- Si(111) with a full monolayer of H in on-top sites, band of the Si-H stretch of SiH bonded to three Si (the lower in wavenumber of 2 such; 2 modes per cell) at the reacting site after the step Si-H* + Hf(NEtMe)4 → Si-Hf(NEtMe)3* + HNEtMe, 1.2 nm² cell: rev-vdW-DF2 (remark: the product may have lower forms) average length of the stretching bonds 1.513 angstrom
- α-cristobalite SiO$_{2}$(101) surface with 4.9 single silanol groups per nm², band of the Si-O stretch of O bonded to Hf and Si (mixed with the Hf-O stretch of O bonded to Hf and Si; one mode per cell) at the reacting site before the step O-HfCl3* + N2H4 → O-HfCl2(NHNH2)* + HCl (earlier: HfCl4 binds at O-H and loses Cl as HCl), 1.6 nm² cell: rev-vdW-DF2 average length of the stretching bonds 1.631 angstrom
- β-Si3N4(0001) with 6.0 NH2 and 6.0 NH per nm², band of the Si-N stretch of NH2 bonded to Si (mixed with the bend of CH bonded to two C and Hf; motion of the slab's own bonds; one mode per cell) at the reacting site after the step N-H* + Hf(MeCp)2Me(OMe) → N-Hf(MeCp)2(OMe)* + CH4, 1.5 nm² cell: PBEsol (remark: the product may have lower forms) average length of the stretching bonds 1.734 angstrom